First-principles data

With DFT-LDA, we obtain for Cu substituting for Ge (site 1 of 2) in SnGe2Sb2Te6 in Cm (1 in 6) a D(E) averaged from about 0.4 eV below to about 0.4 eV above EF of 0.190 states/eV per atom.

Calculations on In incorporated on the Si sublattice in FeB-type lanthanum monosilicide (12.5% In) with GGA-PBE yield a D(E) averaged from about 0.4 eV below to about 0.4 eV above EF of 0.834 states/eV per atom.

With GGA-PBEsol, we obtain for Hf3N4Zr in P4/mmm a D(E) averaged from about 0.4 eV below to about 0.4 eV above EF of 0.310 states/eV per atom.

With DFT-LDA, we obtain for TiSnS3Te in P3m1 (under -0.5% of biaxial strain in the (0001) plane (on the ordered crystal's own axes)) a D(E) averaged from about 0.4 eV below to about 0.4 eV above EF of 0.205 states/eV per atom.

With GGA-PBEsol, we obtain for a neutral O interstitial defect in AuNa2Sn in F-43m (32-atom cell) a D(E) averaged from about 0.4 eV below to about 0.4 eV above EF of 0.332 states/eV per atom.

With GGA-PBE, we obtain for Bi incorporated on the Ti sublattice (site 2 of 2) in HfN4Ti2Zr in I-4m2 (1 in 8) a D(E) averaged from about 0.4 eV below to about 0.4 eV above EF of 0.398 states/eV per atom.

Calculations on Nb6CN2 in P-31m with r2SCAN meta-GGA yield a D(E) averaged from about 0.4 eV below to about 0.4 eV above EF of 0.349 states/eV per atom.

Calculations on Si incorporated on the N sublattice in AlAsGaN in Pmm2 (1 in 8) with r2SCAN meta-GGA (remark: doubtful: the average over energy may be far from the value at the Fermi level itself, and can even change the other way) yield a D(E) averaged from about 0.4 eV below to about 0.4 eV above EF of 0.126 states/eV per atom.

Calculations on CGe3Pb3Sn in Amm2 with PBE+D3(BJ) yield a D(E) averaged from about 0.4 eV below to about 0.4 eV above EF of 0.273 states/eV per atom.

With r2SCAN meta-GGA, we obtain for vanadium incorporated on the Ti sublattice (next to 4 Mo, 6 Si and 2 Ti) in MoSi4Ti2W in Pmm2 (1 in 8) a D(E) averaged from about 0.4 eV below to about 0.4 eV above EF of 0.417 states/eV per atom.

Calculations on neutral As on the Al site in AlAs4Ga3 in Pm-3m (32-atom cell) with vdW-DF-C09 yield a D(E) averaged from about 0.4 eV below to about 0.4 eV above EF of 0.482 states/eV per atom.

Calculations on the neutral Ti vacancy (7-fold site) in Ag2GeSiTi2 in Pmn2_1 (24-atom cell) with GGA-PBEsol yield a D(E) averaged from about 0.4 eV below to about 0.4 eV above EF of 0.659 states/eV per atom.

Calculations on Cs2RbAgF6 in Fm-3m with DFT-LDA (remark: doubtful: the average over energy may be far from the value at the Fermi level itself, and can even change the other way) yield a D(E) averaged from about 0.4 eV below to about 0.4 eV above EF of 0.541 states/eV per atom.

With GGA-PBE, we obtain for O incorporated on the N sublattice in AlNZr2 MAX phase (1 in 8) a D(E) averaged from about 0.4 eV below to about 0.4 eV above EF of 0.396 states/eV per atom.

With DFT-LDA, we obtain for Ge incorporated on the Al sublattice in AgAlSb2Te5 in P3m1 (1 in 4) a D(E) averaged from about 0.4 eV below to about 0.4 eV above EF of 0.270 states/eV per atom.

Calculations on Mo substituting for Ti in Hf3TiC4 in Pmmm (1 in 4) with GGA-PBE yield a D(E) averaged from about 0.4 eV below to about 0.4 eV above EF of 0.211 states/eV per atom.

Calculations on GeLi2Zn in F-43m with rev-vdW-DF2 yield a D(E) averaged from about 0.4 eV below to about 0.4 eV above EF of 0.064 states/eV per atom.

With GGA-PBEsol, we obtain for Fe2SnGe in P-6m2 a D(E) averaged from about 0.4 eV below to about 0.4 eV above EF of 0.821 states/eV per atom, a spin polarization ratio near the Fermi energy of -40.36 % and a highest spin magnetic moment among all atomic sites of 1.572 μB.

With r2SCAN meta-GGA, we obtain for Mg incorporated on the Zn sublattice (next to 9 Al and 3 Zn) in Al5Zn3 in P2/m (16.7% Mg) a D(E) averaged from about 0.4 eV below to about 0.4 eV above EF of 0.320 states/eV per atom.

With PW91, we obtain for Ge3Si2Sn in P3m1 a D(E) averaged from about 0.4 eV below to about 0.4 eV above EF of 0.081 states/eV per atom.

With GGA-PBEsol, we obtain for Cu3PdN in Pm-3m a D(E) averaged from about 0.4 eV below to about 0.4 eV above EF of 0.142 states/eV per atom.

Calculations on the neutral Si vacancy (next to 4 Hf, 9 Si and 1 Ta) in Hf3Si8Ta in C222 (24-atom cell) with LAK yield a D(E) averaged from about 0.4 eV below to about 0.4 eV above EF of 0.317 states/eV per atom.

Calculations on the neutral W vacancy in NbS3TeW in P3m1 (24-atom cell) with r2SCAN+rVV10 (remark: doubtful) yield a D(E) averaged from about 0.4 eV below to about 0.4 eV above EF of 0.755 states/eV per atom.

Calculations on AgCuIn4 in I422 with PBE+D3 yield a D(E) averaged from about 0.4 eV below to about 0.4 eV above EF of 0.383 states/eV per atom.